crystal, functional, remark, result
bcc Cs (111)/hexagonal BN (0001) interface, r2SCAN+rVV10, -, shortest nearest-neighbour distance across the interface 3.50 Å; interface dipole (ID) 0.63 eV
HfSiO4 covered by crystalline Rh, r2SCAN with HSE06 band edges, a learned potential made the glass; doubtful, hole barrier height 3.752 eV